DFT results

epsilon-Ti2N (P42/mnm) | r²SCAN | elongation ratio of the Wulff shape 1.07 | equilibrium morphology flatness 1 | fraction of the Wulff shape covered by the predominant {hkl} family 40 % | average surface energy γ<sub>avg</sub> of the Wulff particle 2.504 J/m2 | E<sub>f</sub> of a 5 nm nanoparticle -1.216 eV atom⁻¹ | sphericity of the Wulff shape 0.95
YAlO3 (Pnma) | r²SCAN | elongation ratio of the Wulff shape 1.06 | equilibrium morphology flatness 1.021 | fraction of the Wulff shape covered by the predominant {hkl} family 52 % | average surface energy γ<sub>avg</sub> of the Wulff particle 1.70 J/m2 | E<sub>f</sub> of a 5 nm nanoparticle -3.500 eV atom⁻¹ | sphericity of the Wulff shape 0.94
Sr2Pt4P3 (I-4m2) | r²SCAN | elongation ratio of the Wulff shape 1.05 | equilibrium morphology flatness 1 | average surface energy γ<sub>avg</sub> of the Wulff particle 0.87 J/m2 | E<sub>f</sub> of a 5 nm nanoparticle -0.906 eV atom⁻¹ | sphericity of the Wulff shape 0.91
orthorhombic Ba<sub>2</sub>O<sub>4</sub>Th (Pbam, No. 55) | r²SCAN | elongation ratio of the Wulff shape 1.065 | equilibrium morphology flatness 1.08 | fraction of the Wulff shape covered by the predominant {hkl} family 33 % | average surface energy γ<sub>avg</sub> of the Wulff particle 0.75 J/m2 | E<sub>f</sub> of a 5 nm nanoparticle -3.281 eV atom⁻¹ | sphericity of the Wulff shape 0.93
moncheite (PtTe<sub>2</sub>) | r2SCAN+rVV10 | elongation ratio of the Wulff shape 1 | equilibrium morphology flatness 2.818 | fraction of the Wulff shape covered by the predominant {hkl} family 41 % | average surface energy γ<sub>avg</sub> of the Wulff particle 0.50 J/m2 | E<sub>f</sub> of a 5 nm nanoparticle -0.307 eV atom⁻¹ | sphericity of the Wulff shape 0.78
monoclinic Bi<sub>5</sub>S<sub>7</sub> (C2/m, No. 12) | r²SCAN | elongation ratio of the Wulff shape 1.4 | equilibrium morphology flatness 1.095 | fraction of the Wulff shape covered by the predominant {hkl} family 23 % | average surface energy γ<sub>avg</sub> of the Wulff particle 0.20 J/m2 | E<sub>f</sub> of a 5 nm nanoparticle -0.303 eV atom⁻¹ | sphericity of the Wulff shape 0.90
hexagonal AlHfNi (P-62m, No. 189) | r2SCAN+rVV10 | elongation ratio of the Wulff shape 1 | equilibrium morphology flatness 1.06 | fraction of the Wulff shape covered by the predominant {hkl} family 44.5 % | average surface energy γ<sub>avg</sub> of the Wulff particle 2.43 J/m2 | E<sub>f</sub> of a 5 nm nanoparticle -0.383 eV atom⁻¹ | sphericity of the Wulff shape 0.97
tetragonal GeTe<sub>4</sub>Y<sub>5</sub> (I4/m, No. 87) | r2SCAN+rVV10 | elongation ratio of the Wulff shape 1 | equilibrium morphology flatness 1.03 | fraction of the Wulff shape covered by the predominant {hkl} family 45 % | average surface energy γ<sub>avg</sub> of the Wulff particle 0.68 J/m2 | E<sub>f</sub> of a 5 nm nanoparticle -1.370 eV atom⁻¹ | sphericity of the Wulff shape 0.84
spinel CdAl2O4 (Fd-3m) | r2SCAN+rVV10 (remark: with most of the surface rearranged) | elongation ratio of the Wulff shape 1 | equilibrium morphology flatness 1 | average surface energy γ<sub>avg</sub> of the Wulff particle 1.595 J/m2 | E<sub>f</sub> of a 5 nm nanoparticle -2.614 eV atom⁻¹ | sphericity of the Wulff shape 0.95
hexagonal LuMn<sub>6</sub>Sn<sub>6</sub> (P6/mmm, No. 191) | r²SCAN | elongation ratio of the Wulff shape 1 | equilibrium morphology flatness 1.05 | fraction of the Wulff shape covered by the predominant {hkl} family 40 % | average surface energy γ<sub>avg</sub> of the Wulff particle 0.923 J/m2 | E<sub>f</sub> of a 5 nm nanoparticle -0.026 eV atom⁻¹ | sphericity of the Wulff shape 0.95
BaTiF6 (R-3m) | r²SCAN | elongation ratio of the Wulff shape 1.56 | equilibrium morphology flatness 1 | fraction of the Wulff shape covered by the predominant {hkl} family 68 % | average surface energy γ<sub>avg</sub> of the Wulff particle 0.32 J/m2 | E<sub>f</sub> of a 5 nm nanoparticle -3.934 eV atom⁻¹ | sphericity of the Wulff shape 0.88
tetragonal BGaNa<sub>2</sub>O<sub>4</sub> (I-4, No. 82) | r²SCAN | elongation ratio of the Wulff shape 1.16 | equilibrium morphology flatness 1 | fraction of the Wulff shape covered by the predominant {hkl} family 77 % | average surface energy γ<sub>avg</sub> of the Wulff particle 0.817 J/m2 | E<sub>f</sub> of a 5 nm nanoparticle -2.128 eV atom⁻¹ | sphericity of the Wulff shape 0.90
cubic InNb<sub>3</sub> (Pm-3n, No. 223) | r²SCAN | elongation ratio of the Wulff shape 1 | equilibrium morphology flatness 1 | fraction of the Wulff shape covered by the predominant {hkl} family 54 % | average surface energy γ<sub>avg</sub> of the Wulff particle 1.936 J/m2 | E<sub>f</sub> of a 5 nm nanoparticle 0.225 eV atom⁻¹ | sphericity of the Wulff shape 0.98
orthorhombic C<sub>5</sub>Ni<sub>2</sub>Y<sub>4</sub> (Pmm2, No. 25) | r²SCAN | elongation ratio of the Wulff shape 1.1 | equilibrium morphology flatness 1.05 | average surface energy γ<sub>avg</sub> of the Wulff particle 1.41 J/m2 | E<sub>f</sub> of a 5 nm nanoparticle -0.301 eV atom⁻¹ | sphericity of the Wulff shape 0.88
RbNaPbO3 (C2/c) | r²SCAN | elongation ratio of the Wulff shape 1.14 | equilibrium morphology flatness 1.44 | fraction of the Wulff shape covered by the predominant {hkl} family 38 % | average surface energy γ<sub>avg</sub> of the Wulff particle 0.53 J/m2 | E<sub>f</sub> of a 5 nm nanoparticle -1.317 eV atom⁻¹ | sphericity of the Wulff shape 0.913
tetragonal C<sub>2</sub>CoSc (P4/nmm, No. 129) | r²SCAN | elongation ratio of the Wulff shape 1 | equilibrium morphology flatness 1 | average surface energy γ<sub>avg</sub> of the Wulff particle 1.68 J/m2 | E<sub>f</sub> of a 5 nm nanoparticle -0.204 eV atom⁻¹ | sphericity of the Wulff shape 0.88